compound  symmetry  case  functional  result
tetragonal Cs$_{2}$InBr$_{4}$Cl  I4mm  -  PBE0  volume 42.2 Å³ per atom
NaCl-type gallium(II) telluride(001) surface  -  8.7-Å-thick slab  hybrid DFT (HSE06)  density of states within about 0.2 eV of the Fermi level 0.309 states/eV per atom